Calculated properties

Crystal; Symmetry; Case; Method; Cell volume per atom [Å³/atom]
L12 PtNi3; Pm-3m; +1.5% uniaxial strain along [110]; r²SCAN; 12.0